First-principles data

monoclinic Hf$_{4}$CN$_{3}$ in C2/m, zirconium-on-hafnium substitution (Zr$_\text{Hf}$) (next to 1 C and 5 N), with 12.5% zirconium
functional: vdW-DF-C09
DOS near E$_{F}$ (about ±0.4 eV): 0.268 states/eV per atom

orthorhombic Co$_{4}$Mo$_{5}$TiSi$_{6}$ in Amm2
functional: r2SCAN
DOS near E$_{F}$ (about ±0.4 eV): 0.560 states/eV per atom
enthalpy of mixing ΔH$_{mix}$ from the Cmcm end members Ti$_{3}$Co$_{2}$Si$_{3}$ and Mo$_{3}$Co$_{2}$Si$_{3}$: -31.14 meV atom⁻¹

orthorhombic Ir$_{5}$Ru$_{3}$ in Amm2, neutral missing ruthenium atom (v$_\text{Ru}$) (site 1 of 3), 32-atom host supercell
functional: optB88-vdW
DOS near E$_{F}$ (about ±0.4 eV): 0.991 states/eV per atom

monoclinic MoWTe$_{4}$ in P2$_{1}$/m, antimony-on-tellurium substitution (Sb$_\text{Te}$) (site 4 of 4), with 6.25% antimony
functional: SCAN
DOS near E$_{F}$ (about ±0.4 eV): 0.281 states/eV per atom

rhombohedral Zr$_{2}$CN in R-3m, chlorine-on-carbon substitution (Cl$_\text{C}$), 1 in every 8 substituted
functional: r2SCAN
DOS near E$_{F}$ (about ±0.4 eV): 0.259 states/eV per atom

TiW7 in Cmmm, Ta substituting for W (site 1 of 4), 7.14% Ta
functional: PBEsol
DOS near E$_{F}$ (about ±0.4 eV): 0.598 states/eV per atom

monoclinic Ti$_{3}$CN$_{2}$ in P2$_{1}$/m, boron-on-nitrogen substitution (B$_\text{N}$) (site 1 of 2), with 25% boron
functional: LDA
DOS near E$_{F}$ (about ±0.4 eV): 0.296 states/eV per atom

hexagonal CuCo in P-6m2
functional: LDA
DOS near E$_{F}$ (about ±0.4 eV): 1.108 states/eV per atom
spin polarization near E$_{F}$: -58.29 %
largest single-site spin moment (m$_{max}$): 1.362 μ_B